Crystal & Space group & Case & Theory & Remark & Result \\
\hline
CsCl-type AlIr & - & relaxed using the r2SCAN functional & r2SCAN + Boltzmann transport with a constant mean free path & this method missed its lab check; the mean Hall coefficient's sign depends on the scattering that is assumed & normal Hall coefficient at 295 K (low field, negative for n-type conduction) -3.69 ×10⁻¹⁰ m³/C \\
CaNi4Sn2 & I4/mcm & r2SCAN structure & PBEsol + Boltzmann transport with a constant relaxation time & the same calculation in r2SCAN missed its lab check on Hall coefficients for a constant mean free path; so anisotropic that a polycrystal's value can lie far from the mean & ordinary low-field Hall coefficient RH for B ∥ a at 295 K (negative for electrons) -0.514 ×10⁻¹⁰ m³/C; ordinary Hall resistivity per unit field ρH/B at 295 K for weak B along c (negative for electron-like conduction) -2.96 ×10⁻¹⁰ m³/C; orientation-averaged normal Hall coefficient at 295 K (low field, negative for n-type conduction) -1.33 ×10⁻¹⁰ m³/C \\
GaAu2Mg & P6_3/mmc & relaxed using the r2SCAN functional & r2SCAN with spin–orbit coupling + Boltzmann transport with a constant mean free path & the same calculation in r2SCAN missed its lab check; so anisotropic that a polycrystal's value can lie far from the mean & ordinary low-field Hall coefficient RH for B ∥ a at 295 K (negative for electrons) 4.26 ×10⁻¹⁰ m³/C; ordinary Hall resistivity per unit field ρH/B at 295 K for weak B along c (negative for electron-like conduction) 1.13 ×10⁻¹⁰ m³/C; orientation-averaged normal Hall coefficient at 295 K (low field, negative for n-type conduction) 3.22 ×10⁻¹⁰ m³/C \\
RhLi4H5 & I4/mmm & relaxed using the r2SCAN functional & LAK + Boltzmann transport with a constant mean free path & the same calculation in r2SCAN missed its lab check & ordinary low-field Hall coefficient RH for B ∥ a at 295 K (negative for electrons) -0.026 ×10⁻¹⁰ m³/C; ordinary Hall resistivity per unit field ρH/B at 295 K for weak B along c (negative for electron-like conduction) -6.21 ×10⁻¹⁰ m³/C; orientation-averaged normal Hall coefficient at 295 K (low field, negative for n-type conduction) -2.09 ×10⁻¹⁰ m³/C \\
Ni2LaSi2 & I4/mmm & relaxed using the r2SCAN functional & HSE06 + Boltzmann transport with a constant mean free path & the same calculation in r2SCAN missed its lab check & ordinary low-field Hall coefficient RH for B ∥ a at 295 K (negative for electrons) 1.29 ×10⁻¹⁰ m³/C; ordinary Hall resistivity per unit field ρH/B at 295 K for weak B along c (negative for electron-like conduction) -1.76 ×10⁻¹⁰ m³/C; orientation-averaged normal Hall coefficient at 295 K (low field, negative for n-type conduction) 0.273 ×10⁻¹⁰ m³/C \\
BaSn & Cmcm & r2SCAN structure, axes c < a < b & r2SCAN + Boltzmann transport with a constant mean free path & this method missed its lab check; the mean Hall coefficient's sign depends on the scattering that is assumed; so anisotropic that a polycrystal's value can lie far from the mean & ordinary low-field Hall coefficient RH for B ∥ a at 295 K (negative for electrons) -52.2 ×10⁻¹⁰ m³/C; ordinary RH at 295 K (H ∥ b, low-field limit, negative if electron-like) 34.4 ×10⁻¹⁰ m³/C; ordinary Hall resistivity per unit field ρH/B at 295 K for weak B along c (negative for electron-like conduction) -48.5 ×10⁻¹⁰ m³/C; orientation-averaged normal Hall coefficient at 295 K (low field, negative for n-type conduction) -22.1 ×10⁻¹⁰ m³/C \\
Ir3Lu2Si5 & Ibam & geometry optimized at the r²SCAN level, axis convention c < a < b & PBEsol + Boltzmann transport with a constant relaxation time & the same calculation in r2SCAN missed its lab check on Hall coefficients for a constant mean free path & ordinary low-field Hall coefficient RH for B ∥ a at 295 K (negative for electrons) 9.26 ×10⁻¹⁰ m³/C; ordinary RH at 295 K (H ∥ b, low-field limit, negative if electron-like) -1.16 ×10⁻¹⁰ m³/C; ordinary Hall resistivity per unit field ρH/B at 295 K for weak B along c (negative for electron-like conduction) 6.46 ×10⁻¹⁰ m³/C; orientation-averaged normal Hall coefficient at 295 K (low field, negative for n-type conduction) 4.85 ×10⁻¹⁰ m³/C \\
Y3Ge5 & Fdd2 & geometry optimized at the r²SCAN level, axis convention a < c < b & HSE06 + Boltzmann transport with a constant mean free path & the same calculation in r2SCAN missed its lab check; a component's sign depends on the scattering that is assumed; so anisotropic that a polycrystal's value can lie far from the mean & ordinary low-field Hall coefficient RH for B ∥ a at 295 K (negative for electrons) 7.18 ×10⁻¹⁰ m³/C; ordinary RH at 295 K (H ∥ b, low-field limit, negative if electron-like) 11.2 ×10⁻¹⁰ m³/C; ordinary Hall resistivity per unit field ρH/B at 295 K for weak B along c (negative for electron-like conduction) 1.60 ×10⁻¹⁰ m³/C; orientation-averaged normal Hall coefficient at 295 K (low field, negative for n-type conduction) 6.67 ×10⁻¹⁰ m³/C \\
alpha-AuSe & - & r²SCAN geometry, b < c < a setting & LAK + Boltzmann transport with a constant mean free path & the same calculation in r2SCAN missed its lab check; without dispersion, so weakly bound layers or chains may lie too far apart; its Fermi surface is small, so slight doping could change this greatly; a component's sign depends on the scattering that is assumed; so anisotropic that a polycrystal's value can lie far from the mean; numerically unsure, as it hardly conducts in one direction & orientation-averaged normal Hall coefficient at 295 K (low field, negative for n-type conduction) 4.19 ×10⁻¹⁰ m³/C \\
C14 Be2W & - & relaxed using the r2SCAN functional & r2SCAN + Boltzmann transport with a constant relaxation time & this method missed its lab check on Hall coefficients for a constant mean free path; the mean Hall coefficient's sign depends on the scattering that is assumed & ordinary low-field Hall coefficient RH for B ∥ a at 295 K (negative for electrons) -2.84 ×10⁻¹⁰ m³/C; ordinary Hall resistivity per unit field ρH/B at 295 K for weak B along c (negative for electron-like conduction) 1.17 ×10⁻¹⁰ m³/C; orientation-averaged normal Hall coefficient at 295 K (low field, negative for n-type conduction) -1.50 ×10⁻¹⁰ m³/C \\
Al5Mo & R-3c & r2SCAN structure & HSE06 + Boltzmann transport with a constant relaxation time & the same calculation in r2SCAN missed its lab check on Hall coefficients for a constant mean free path & ordinary low-field Hall coefficient RH for B ∥ a at 295 K (negative for electrons) -2.45 ×10⁻¹⁰ m³/C; ordinary Hall resistivity per unit field ρH/B at 295 K for weak B along c (negative for electron-like conduction) -2.71 ×10⁻¹⁰ m³/C; orientation-averaged normal Hall coefficient at 295 K (low field, negative for n-type conduction) -2.54 ×10⁻¹⁰ m³/C \\
PdLiH & P4/mmm & relaxed using the r2SCAN functional & LAK + Boltzmann transport with a constant relaxation time & the same calculation in r2SCAN missed its lab check on Hall coefficients for a constant mean free path; a component's sign depends on the scattering that is assumed & ordinary low-field Hall coefficient RH for B ∥ a at 295 K (negative for electrons) -1.56 ×10⁻¹⁰ m³/C; ordinary Hall resistivity per unit field ρH/B at 295 K for weak B along c (negative for electron-like conduction) 3.15 ×10⁻¹⁰ m³/C; orientation-averaged normal Hall coefficient at 295 K (low field, negative for n-type conduction) 0.007 ×10⁻¹⁰ m³/C \\
MoPt2-type Pt2W & - & r2SCAN-relaxed structure, a < b < c & LAK + Boltzmann transport with a constant mean free path & the same calculation in r2SCAN missed its lab check; so anisotropic that a polycrystal's value can lie far from the mean & ordinary low-field Hall coefficient RH for B ∥ a at 295 K (negative for electrons) 2.37 ×10⁻¹⁰ m³/C; ordinary RH at 295 K (H ∥ b, low-field limit, negative if electron-like) -0.090 ×10⁻¹⁰ m³/C; ordinary Hall resistivity per unit field ρH/B at 295 K for weak B along c (negative for electron-like conduction) 1.49 ×10⁻¹⁰ m³/C; orientation-averaged normal Hall coefficient at 295 K (low field, negative for n-type conduction) 1.26 ×10⁻¹⁰ m³/C \\
Ni2LaAsN & Cmcm & geometry optimized at the r²SCAN level, axis convention a < c < b & HSE06 + Boltzmann transport with a constant mean free path & the same calculation in r2SCAN missed its lab check; a component's sign depends on the scattering that is assumed & ordinary low-field Hall coefficient RH for B ∥ a at 295 K (negative for electrons) 4.08 ×10⁻¹⁰ m³/C; ordinary RH at 295 K (H ∥ b, low-field limit, negative if electron-like) 2.75 ×10⁻¹⁰ m³/C; ordinary Hall resistivity per unit field ρH/B at 295 K for weak B along c (negative for electron-like conduction) 2.42 ×10⁻¹⁰ m³/C; orientation-averaged normal Hall coefficient at 295 K (low field, negative for n-type conduction) 3.08 ×10⁻¹⁰ m³/C \\
Pt2Si3 & P6_3/mmc & relaxed using the r2SCAN functional & r2SCAN with spin–orbit coupling + Boltzmann transport with a constant relaxation time & the same calculation in r2SCAN missed its lab check on Hall coefficients for a constant mean free path & ordinary low-field Hall coefficient RH for B ∥ a at 295 K (negative for electrons) 3.83 ×10⁻¹⁰ m³/C; ordinary Hall resistivity per unit field ρH/B at 295 K for weak B along c (negative for electron-like conduction) 1.05 ×10⁻¹⁰ m³/C; orientation-averaged normal Hall coefficient at 295 K (low field, negative for n-type conduction) 2.90 ×10⁻¹⁰ m³/C \\
Ir4Ca3Si4 & I-43m & relaxed using the r2SCAN functional & r2SCAN + Boltzmann transport with a constant relaxation time & this method missed its lab check on Hall coefficients for a constant mean free path & normal Hall coefficient at 295 K (low field, negative for n-type conduction) -21.7 ×10⁻¹⁰ m³/C \\